Na₂ZnF₄ (Pbam, #55) by DFT-r2SCAN → strongest infrared line 252 cm⁻¹, strength of the strongest infrared line 418 km/mol per formula unit, strength per volume of all the infrared lines 14.09 km/mol per Å³, share of the strongest infrared line in the strength of all 36 %, highest vibration at Γ, without the longitudinal shift 451 cm⁻¹